DFT results

VSSe, freestanding sheet, fixed MoSSe cell by DFT (r2SCAN) → magnetization M 0.33 μB/atom